Calculated properties

Task: estimate the HSE06+D3 result for Be2F3I in Cm.
Answer: average F-site bond length (2 nearest neighbors) 1.559 angstrom